Calculated properties

## distrontium germanide (Fm-3m)
r2SCAN-L results
density: 3.69 g/cm³

## La2CuAlO6 (P21/c)
DFT (r2SCAN) results
density: 6.88 g/cm³
energy above competing phases: 19 meV/atom
cohesive energy: 6.15 eV/atom

## W9Re2N18 (P-62m)
DFT (r2SCAN) results
density: 12.60 g/cm³
energy above competing phases: 99 meV/atom
cohesive energy: 6.31 eV/atom
states at Fermi level: 0.17 per eV per atom

## CoRh2Zn (Fm-3m)
OFR2 results
density: 10.56 g/cm³
states at Fermi level: 1.04 per eV per atom

## niobium diantimonide (C2/m)
DFT (r2SCAN) results
density: 8.12 g/cm³
energy above competing phases: -97 meV/atom
cohesive energy: 4.14 eV/atom
states at Fermi level: 0.12 per eV per atom
experimental value: density = 8.22 g/cm³ (monoclinic)

## Ti2GaN (Cmcm)
revTPSS results
density: 5.94 g/cm³
states at Fermi level: 0.60 per eV per atom
experimental value: Ti2GaN (hexagonal, P63/mmc): density = 5.75 g/cm³ (calculated from lattice parameters)

## La6Nd4Ir23 (C2/m)
DFT (r2SCAN) results
density: 15.65 g/cm³
states at Fermi level: 0.582 per eV per atom

## Nb3WIr2Pt6 (Pmm2)
DFT (r2SCAN) results
density: 18.04 g/cm³
states at Fermi level: 0.519 per eV per atom

## Ra3ZnTe4 (Pnma)
r2SCAN+rVV10 results
density: 6.64 g/cm³
energy above competing phases: 78 meV/atom
cohesive energy: 3.64 eV/atom

## barium superoxide (P63/mmc)
r2SCAN+rVV10 results
density: 4.68 g/cm³
energy above competing phases: 32 meV/atom
cohesive energy: 4.02 eV/atom
states at Fermi level: 0.08 per eV per atom

## AgCo2Se4 (C2/m)
r2SCAN+rVV10 results
density: 7.35 g/cm³
energy above competing phases: 40 meV/atom
cohesive energy: 3.69 eV/atom
states at Fermi level: 0.03 per eV per atom

## KNiCu5AlAs2 (R3m)
DFT (r2SCAN) results
density: 6.18 g/cm³
energy above competing phases: 13 meV/atom
cohesive energy: 3.71 eV/atom
states at Fermi level: 0.21 per eV per atom

## Y2O(O2)2 (P1)
r2SCAN+rVV10 results
density: 4.81 g/cm³
cohesive energy: 5.92 eV/atom

## WOTe7Cl5 (Pcca)
r2SCAN+rVV10 results
density: 5.11 g/cm³
energy above competing phases: 8 meV/atom
cohesive energy: 3.21 eV/atom

## Zr3Ge2O10 (I41/a)
DFT (r2SCAN) results
density: 5.97 g/cm³
energy above competing phases: 9 meV/atom
cohesive energy: 6.53 eV/atom

## LuZrN2 (Pmma)
DFT (PBEsol) results
density: 9.92 g/cm³
energy above competing phases: 24 meV/atom
states at Fermi level: 0.21 per eV per atom

## Cs3Lu3HfO8 (P63/m)
DFT (r2SCAN) results
density: 7.40 g/cm³
energy above competing phases: 35 meV/atom
cohesive energy: 6.04 eV/atom

## BiInTe2 (Fd-3m)
DFT (r2SCAN) results
density: 7.15 g/cm³
energy above competing phases: 61 meV/atom
cohesive energy: 2.59 eV/atom
states at Fermi level: 0.01 per eV per atom

## ZrGa2Ge (Cmcm)
DFT (r2SCAN) results
density: 7.15 g/cm³
energy above competing phases: 43 meV/atom
cohesive energy: 4.27 eV/atom
states at Fermi level: 0.27 per eV per atom

## ScWO3(OH)3 (P63)
r2SCAN+rVV10 results
density: 4.25 g/cm³
cohesive energy: 5.49 eV/atom

## Ac3ThRh4 (Pmm2)
DFT (r2SCAN) results
density: 10.94 g/cm³
energy above competing phases: 47 meV/atom
cohesive energy: 5.54 eV/atom
states at Fermi level: 0.39 per eV per atom

## SrCa2SnTe4 (I4/mmm)
r2SCAN+rVV10 results
density: 4.95 g/cm³
energy above competing phases: 27 meV/atom
cohesive energy: 4.00 eV/atom

## Sr2NiF6 (P-3)
r2SCAN+U+rVV10 results
density: 5.07 g/cm³
energy above competing phases: 5 meV/atom

## KSCN (Pbcm)
DFT (r2SCAN) results
density: 1.93 g/cm³
energy above competing phases: 32 meV/atom
cohesive energy: 4.57 eV/atom
experimental value: density = 1.886 g/cm³ (orthorhombic)